Task: estimate the r2SCAN result for a (111) slab of Hf₆Al₂N (hafnium aluminum nitride) [Fm3̄m, #225] (15.0-Å-thick slab).
Answer: mean nearest-neighbour distance 2.405 Å, distance between the top and bottom atomic planes of the slab 12.65 Å and shortest nearest-neighbor distance 2.176 Å

Q: What does r2SCAN give for the (100) surface of InGa3 [I4/mmm] (4.1 Å film)?
A: The mean nearest-neighbour distance is 2.761 Å, the distance between the top and bottom atomic planes of the slab is 4.294 Å and the shortest nearest-neighbor distance is 2.611 Å.

Q: What does r2SCAN+D3(BJ) give for a two-dimensional (2D) nanosheet of niobium(IV) sulfide (NbS₂) [P6̄m2, #187] (3-layer-thick film)?
A: The mean nearest-neighbour distance is 2.472 Å, the thickness between the outermost atoms is 15.15 Å and the average layer-to-layer distance is 6.021 Å.

Q: What does r2SCAN give for the (101) surface of Nb2Co2In [P4/mbm] (8.4 Å film)?
A: The mean nearest-neighbour distance is 2.467 Å, the distance between the top and bottom atomic planes of the slab is 7.465 Å and the shortest nearest-neighbor distance is 2.337 Å.

Q: What does PBEsol give for a (100) slab of NpCu₂Ge₂ (neptunium copper germanide) [I4/mmm, #139] (8.0-Å-thick slab)?
A: The mean nearest-neighbour distance is 2.514 Å, the distance between the top and bottom atomic planes of the slab is 6.336 Å and the shortest nearest-neighbor distance is 2.373 Å.

Q: What does PBEsol give for a film with its surfaces parallel to the (001) planes of Sc₂N (scandium nitride) (about 7 Å thick, with aluminum in place of the outermost scandium)?
A: The mean nearest-neighbour distance is 2.197 Å, the thickness between the outermost atoms is 4.602 Å and the nearest-neighbour separation between a substitutional atom and the host film is 2.239 Å.

Q: What does PBEsol give for a film with its surfaces parallel to the (010) planes of La₂AgSi (lanthanum silver silicide) (film thickness ~9 Å, plane indexed on the ordered lattice, Au replacing the outermost Ag atoms)?
A: The mean nearest-neighbour distance is 2.876 Å, the thickness between the outermost atoms is 6.614 Å and the nearest-neighbour separation between a substitutional atom and the host film is 2.853 Å.

Q: What does PBEsol give for a (110) slab of Ba₂CaFeO₆ (barium calcium iron oxide) [Fm3̄m, #225] (5.8-Å-thick slab)?
A: The mean nearest-neighbour distance is 2.020 Å, the distance between the top and bottom atomic planes of the slab is 4.831 Å and the shortest nearest-neighbor distance is 1.663 Å.

Q: What does r2SCAN give for the (0001) intermetallic Rh₂NiAl₄ surface [R3̄m, #166] (20.0-Å-thick slab)?
A: The mean nearest-neighbour distance is 2.481 Å, the distance between the top and bottom atomic planes of the slab is 18.21 Å and the shortest nearest-neighbor distance is 2.451 Å.

Task: estimate the PBEsol result for a (001) film of CoRh2Te4 (about 12 Å thick (on the ordered crystal's own axes), with Se for the outermost Te).
Answer: mean nearest-neighbour distance 2.456 Å, thickness between the outermost atoms 10.22 Å and nearest-neighbour separation between a substitutional atom and the host film 2.306 Å

Q: What does r2SCAN give for a (010) slab of Ca₃Zn₂As₄ (calcium zinc arsenide) [C2/m, #12] (6.2-Å-thick slab)?
A: The mean nearest-neighbour distance is 2.571 Å, the distance between the top and bottom atomic planes of the slab is 4.517 Å and the shortest nearest-neighbor distance is 2.339 Å.

Q: What does HSE06+D3 give for a two-dimensional (2D) nanosheet of Ga₃InSSe₃ [Pm, #6] (2-layer-thick film)?
A: The mean nearest-neighbour distance is 2.431 Å, the thickness between the outermost atoms is 13.28 Å and the average layer-to-layer distance is 8.247 Å.

Task: estimate the PBEsol result for the (100) intermetallic In₆GaSn₂ surface [C2/m, #12] (6.2-Å-thick slab).
Answer: mean nearest-neighbour distance 3.053 Å, distance between the top and bottom atomic planes of the slab 4.703 Å and shortest nearest-neighbor distance 2.969 Å

Task: estimate the r2SCAN result for the (100) surface of Ni3Cu2Ga [Cmmm] (7.3 Å film).
Answer: mean nearest-neighbour distance 2.427 Å, distance between the top and bottom atomic planes of the slab 5.541 Å and shortest nearest-neighbor distance 2.386 Å

Q: What does r2SCAN give for a (100) slab of Mg₂Rh₂Si (magnesium rhodium silicide) [P4/mbm, #127] (6.1-Å-thick slab)?
A: The mean nearest-neighbour distance is 2.429 Å, the distance between the top and bottom atomic planes of the slab is 4.858 Å and the shortest nearest-neighbor distance is 2.208 Å.

Task: estimate the r2SCAN result for the (100) surface of MoNiSi [Pnma] (8.9 Å film).
Answer: mean nearest-neighbour distance 2.340 Å, distance between the top and bottom atomic planes of the slab 8.579 Å and shortest nearest-neighbor distance 2.192 Å